Crystal & Space group & Functional & Remark & Mixing enthalpy with respect to P-3m1 CdAt2 and P-3m1 ZnAt2 [meV/atom] \\
\hline
monoclinic ZnCdAt4 & P2/m, #10 & HISS+SOC & doubtful: it includes the strain energy of another functional's geometry & 4.961 \\